## Sc4GeO8 (No. 12)
GGA-PBEsol results
elastic Debye temperature θ_D: 538.8 K